Calculations on a substitutional aluminum impurity at the silicon site in C2GeSi (R3m) (substituted fraction x = 1/7) with GFN1-xTB (tight binding) yield a theoretical widest DOS gap near the Fermi level EF of 0.662 eV and a theoretical electronic gap between occupied and empty levels of 0.000 eV.
Calculations on a substitutional tin impurity at the indium site in CuF4In (C2/m) (substituted fraction x = 1/5) with RPBE yield a theoretical widest DOS gap near the Fermi level EF of 0.333 eV and a theoretical electronic gap between occupied and empty levels of 0.000 eV.